Within the RPA on the bulk modulus (on r²SCAN's orbitals), rhombohedral BiAlO3 in R3c is found to have a bulk modulus K calculated within the RPA of 133 GPa.
Within r²SCAN+rVV10, CuAuGeSe3 in P-4 is found to have a mass density of 7.02 g/cm^3, a formation energy with respect to competing phases of 59 meV atom⁻¹, an atomization energy per atom of 3.54 eV per atom and a DOS at the Fermi level of 0.45 per eV per atom.
Within DFT (r2SCAN), NbMoSn2 in #13 is found to have a mean atomic volume of 21.0 A^3/atom.
Within r²SCAN+rVV10, Ag2ScSbO5 in #15 is found to have a mean atomic volume of 13.5 A^3/atom.
Within r²SCAN+rVV10, Y2MnBBi in #12 is found to have a formation energy from the elements of -0.58 eV per atom.
Zr2W3B3 in P21/m was studied in DFT (r2SCAN), where its mean atomic volume equals 13.1 A^3/atom.
Within DFT (r2SCAN), BaSiBi in #1 is found to have a mass density of 5.49 g/cm^3, a formation energy with respect to competing phases of 175 meV atom⁻¹, an atomization energy per atom of 3.55 eV per atom and a DOS at the Fermi level of 0.13 per eV per atom.
NbO(PO4) in Pnma was studied in DFT (r2SCAN), where its modulus of rigidity equals 43 GPa and its elastic modulus equals 104 GPa.